Simulation summary

## TiNb2Si2 in P4/mbm, #127
DFT (r2SCAN) results
density of states N(E) averaged over approximately E_F ± 0.2 eV: 0.254 states/eV per atom

## CaCu2Al2 in P4/nmm
MS-PBEl results
remark: doubtful
density of states N(E) averaged over approximately E_F ± 0.2 eV: 0.427 states/eV per atom

## Sr3Al2Si2 in Immm, #71, (010) face, d_slab = 7.1 Å
hybrid DFT (HSE06) results
density of states N(E) averaged over approximately E_F ± 0.2 eV: 0.470 states/eV per atom

## Rb2WBr6 in Fm-3m, (111) surface, 17.9 Å film
optB88-vdW results
density of states N(E) averaged over approximately E_F ± 0.2 eV: 1.278 states/eV per atom

## Au2Cu2SnSb in I4mm
r²SCAN+D3(BJ)-ATM+SOC results
density of states N(E) averaged over approximately E_F ± 0.2 eV: 0.290 states/eV per atom

## TaSn2S2Se4 in C2/m, #12, atomically thin sheet, 1 ML
rev-vdW-DF2 results
density of states N(E) averaged over approximately E_F ± 0.2 eV: 0.205 states/eV per atom

## Au2InSn in Pmmn, #59
r²SCAN+SOC results
density of states N(E) averaged over approximately E_F ± 0.2 eV: 0.318 states/eV per atom

## Mn6Co5Ge in Cmmm, #65, (010) face, d_slab = 18.1 Å
DFT (r2SCAN) results
density of states N(E) averaged over approximately E_F ± 0.2 eV: 0.517 states/eV per atom
spin polarization near the Fermi level: 3.81 %
maximum spin magnetic moment on a single atom: 3.769 μ_B

## CaPd2InGa in P4/nmm, (100) surface, 8.7 Å film
WC results
density of states N(E) averaged over approximately E_F ± 0.2 eV: 0.500 states/eV per atom

## Mg3Au4Zn in P4/mmm, #123, (110) face, d_slab = 9.2 Å
r²SCAN+SOC results
density of states N(E) averaged over approximately E_F ± 0.2 eV: 0.273 states/eV per atom

## Ta4W4Mo3 in C2/m, #12, (100) face, d_slab = 14.3 Å
DFT (LDA) results
density of states N(E) averaged over approximately E_F ± 0.2 eV: 0.698 states/eV per atom

## FePd3Cu in Cmcm, #63, (001) face, d_slab = 7.7 Å
GAM results
density of states N(E) averaged over approximately E_F ± 0.2 eV: 0.781 states/eV per atom
spin polarization near the Fermi level: -65.25 %
maximum spin magnetic moment on a single atom: 3.419 μ_B

## ScZrIrAg in F-43m, #216, (110) face, d_slab = 4.7 Å
r²SCAN+SOC results
density of states N(E) averaged over approximately E_F ± 0.2 eV: 0.952 states/eV per atom

## Pu2Pt2In in P4/mbm, #127
DFT (r2SCAN) results
remark: not the ground state
density of states N(E) averaged over approximately E_F ± 0.2 eV: 1.129 states/eV per atom
spin polarization near the Fermi level: 51.57 %
maximum spin magnetic moment on a single atom: 5.010 μ_B

## Y6CuSe3S2 in C2/m, #12, (010) face, d_slab = 11.9 Å
HISS results
density of states N(E) averaged over approximately E_F ± 0.2 eV: 0.213 states/eV per atom

## TiNi6Ge6 in P6/mmm, #191, (10-11) face, d_slab = 7.5 Å
DFT (LDA) results
density of states N(E) averaged over approximately E_F ± 0.2 eV: 0.828 states/eV per atom
maximum spin magnetic moment on a single atom: 0.000 μ_B